| compound | space group | system | method | remark | quadrupole coupling eQVzz/h of ²⁷Al [MHz] | net spin on the atom (in its Voronoi cell) [electrons] |
|---|---|---|---|---|---|---|
| sapphire (alumina) | - | pair made of O-site N and Al-site C, charge -1, spin 1/2, about C1 symmetry, nucleus: Al with 5 O at 1.76 to 2.08 Å and 1 N at 1.99 Å, 2.96 Å from the atom with the most spin | DD-PBE0 on HSE06 geometries | this charge is never the stable one | -5.05 | 0.021 |
| wurtzite aluminum nitride | No. 186 | Al antisite on the N site, charge +1, spin 3/2, about C3v symmetry, nucleus: Al with 4 N at 1.88 to 2.12 Å and 4 Al at 2.39 to 2.61 Å, 2.39 Å from the atom with the most spin | PBEsol on HSE06 geometries | - | 8.47 | 0.126 |
| diamond cubic Si | Fd-3m | Al on Si's site next to S on Si's site, charge 0, spin 1/2, about Cs symmetry, nucleus: Al with 3 Si at 2.41 to 2.42 Å and 1 S at 2.43 Å, part of the defect, 4.07 Å from the atom with the most spin | r2SCAN on HSE06 geometries | - | 17.8 | 0.014 |
| quartz (silica) | No. 154 | pair made of the H interstitial and Si-site Al, charge -1, spin 1/2, about C1 symmetry, nucleus: Al with 4 O at 1.72 to 1.73 Å, part of the defect, 2.44 Å from the atom with the most spin | DD-PBE0 on HSE06 geometries | this charge is never the stable one | 2.32 | -0.001 |